DFT results

| Crystal | Space group | Case | Method | Remark | Mean atomic volume [Å³/atom] |
|---|---|---|---|---|---|
| Cu2ZnGeTe4 | I-42m | - | PW91 | - | 28 |
| AlB7N8 | Cmm2, no. 35 | ε_[100] = -1%, uniaxial | MACE-MPA-0+D3(BJ) (machine-learned potential) | doubtful: it relaxed to a cell whose proportions differ from the given one's by over 8% | 10 |